Simulation summary

Cr4S3OBr4, 2D form, +2% in-plane biaxial strain; PET-OMat-S (machine-learned potential); energy relative to the unstrained cell 6.707 meV/atom; mean in-plane stress, positive in tension 1.877 N/m
marcasite-type cobalt diarsenide, +1% uniaxial deformation along [100]; PET-OMAD-S (machine-learned potential); energy relative to the unstrained cell 0.750 meV/atom; uniaxial stress, positive in tension 1.582 GPa
ordered Hf0.25Ti0.75N in No. 65, +2% equibiaxial strain in (100); GFN1-xTB (tight binding); energy relative to the unstrained cell 10.39 meV/atom; mean in-plane stress, positive in tension 7.744 GPa
FeCo in No. 12, +4.5% strain along the [010] axis, no transverse cell relaxation; EAM (force field); energy relative to the unstrained cell 20.95 meV/atom; uniaxial stress, positive in tension 12.50 GPa
B6N5P in No. 8, +2% biaxial (010) strain at constant perpendicular cell length; GFN1-xTB (tight binding); energy relative to the unstrained cell 13.98 meV/atom; mean in-plane stress, positive in tension 15.57 GPa
Na6AsPSe8 in No. 81, -1.5% equibiaxial strain in (001); DFT-PBEsol; energy relative to the unstrained cell 1.664 meV/atom; mean in-plane stress, positive in tension -0.630 GPa
anatase-type zirconium oxide in No. 141, -2.25% uniaxial deformation along [001]; MACE-MPA-0 (machine-learned potential); energy relative to the unstrained cell 2.974 meV/atom; uniaxial stress, positive in tension -2.854 GPa
Pb2Si in Imm2, +1.5% uniaxial strain along [100]; MACE-MPA-0 (machine-learned potential); energy relative to the unstrained cell 0.570 meV/atom; uniaxial stress, positive in tension 0.369 GPa
PbCdTe2 in R-3m, +1% biaxial strain in the (0001) plane; PET-OMat-S (machine-learned potential); energy relative to the unstrained cell 1.184 meV/atom; mean in-plane stress, positive in tension 0.560 GPa
ordered CdSe0.375Te0.625 in No. 6, -3.6% strain along the [010] axis, no transverse cell relaxation; DFT-r2SCAN; energy relative to the unstrained cell 10.15 meV/atom; uniaxial stress, positive in tension -2.591 GPa
PdPt5Ge2Si in No. 38, +2.4% equibiaxial strain in (001); MACE-MPA-0 (machine-learned potential); energy relative to the unstrained cell 6.852 meV/atom; mean in-plane stress, positive in tension 2.906 GPa
Sn5CdO6 in No. 8, +1.5% uniaxial deformation along [100]; PBE+D3(BJ); energy relative to the unstrained cell 0.843 meV/atom; uniaxial stress, positive in tension 1.111 GPa
HgZn3S2Se2 in Amm2, +1% biaxial strain in the (010) plane; MACE-MPA-0+D3(BJ) (machine-learned potential); energy relative to the unstrained cell 1.523 meV/atom; mean in-plane stress, positive in tension 1.071 GPa
NiTiGe in No. 62, +1.2% equibiaxial strain in (010); BLYP; energy relative to the unstrained cell 2.909 meV/atom; mean in-plane stress, positive in tension 2.640 GPa
Mg2BaP2 in No. 164, +2.4% equibiaxial strain in (10-10); PBE+D3(BJ); energy relative to the unstrained cell 9.433 meV/atom; mean in-plane stress, positive in tension 2.580 GPa
zinc-blende cadmium(II) sulfide in No. 216, strained +3% in shear between [001] and [110]; DFT-PBEsol; energy relative to the unstrained cell 1.821 meV/atom; shear stress 0.788 GPa
monoclinic barium bismuth oxide in No. 12, -1.2% equibiaxial strain in (010); MACE-MPA-0 (machine-learned potential); energy relative to the unstrained cell 3.152 meV/atom; mean in-plane stress, positive in tension -2.488 GPa
Be5Sc in P6/mmm, -1% biaxial strain in the (0001) plane; PET-MAD-S 1.6 (machine-learned potential); energy relative to the unstrained cell 1.713 meV/atom; mean in-plane stress, positive in tension -2.695 GPa
ordered W0.5Mo0.5O3 in No. 99, +2% biaxial (001) strain at constant perpendicular cell length; DFT-PBE; energy relative to the unstrained cell 15.68 meV/atom; mean in-plane stress, positive in tension 8.764 GPa
CdZnO2 in R3m, -1% biaxial strain in the (0001) plane; DFT-PBEsol; energy relative to the unstrained cell 1.419 meV/atom; mean in-plane stress, positive in tension -1.815 GPa
Sn2Ba3As4 in No. 14, +3.6% strain along the [001] axis, no transverse cell relaxation; PET-MAD-S 1.6+D3(BJ) (machine-learned potential); energy relative to the unstrained cell 8.688 meV/atom; uniaxial stress, positive in tension 2.309 GPa
Pd6SiGe2 in No. 143, +2.4% equibiaxial strain in (0001); MACE-MPA-0 (machine-learned potential); energy relative to the unstrained cell 4.335 meV/atom; mean in-plane stress, positive in tension 1.710 GPa
HfZr2Nb2O10 in R-3m, +2% biaxial strain in the (0001) plane, other dimensions held; SevenNet-0 (machine-learned potential); energy relative to the unstrained cell 11.91 meV/atom; mean in-plane stress, positive in tension 8.331 GPa
SiGe5N8 in Cc, -1.6% biaxial strain in the (001) plane; DFT-PBEsol; energy relative to the unstrained cell 7.094 meV/atom; mean in-plane stress, positive in tension -5.926 GPa
AlInScN3 in No. 156, -1% equibiaxial strain in (0001); PET-OMAD-S (machine-learned potential); energy relative to the unstrained cell 3.281 meV/atom; mean in-plane stress, positive in tension -5.055 GPa
gallium(III) antimonide, +0.8% equibiaxial strain in (110); DFT (LDA); energy relative to the unstrained cell 1.139 meV/atom; mean in-plane stress, positive in tension 0.849 GPa
Ti3Nb2Cr3N8 in Pm, +3.6% biaxial strain in the (010) plane; SevenNet-0 (machine-learned potential); energy relative to the unstrained cell 10.86 meV/atom; mean in-plane stress, positive in tension 5.357 GPa
ordered PtGe0.125Si0.875 in No. 6, +1.2% equibiaxial strain in (001); SevenNet-0 (machine-learned potential); energy relative to the unstrained cell 1.717 meV/atom; mean in-plane stress, positive in tension 1.439 GPa
ordered In0.8Al0.2P0.6As0.4 in No. 160, -0.8% equibiaxial strain in (0001); DFT-PBE; energy relative to the unstrained cell 1.386 meV/atom; mean in-plane stress, positive in tension -1.045 GPa
NiPtCo2Fe2 in No. 38, -2% equibiaxial strain in (001); MACE-MPA-0 (machine-learned potential); energy relative to the unstrained cell 2.351 meV/atom; mean in-plane stress, positive in tension -1.301 GPa
4H-germanium in No. 194, +2.25% biaxial (10-10) strain at constant perpendicular cell length; Tersoff (force field); energy relative to the unstrained cell 12.95 meV/atom; mean in-plane stress, positive in tension 3.880 GPa
LuScTa2O8 in C2, -2% biaxial strain in the (001) plane; MACE-MPA-0 (machine-learned potential); energy relative to the unstrained cell 7.268 meV/atom; mean in-plane stress, positive in tension -5.129 GPa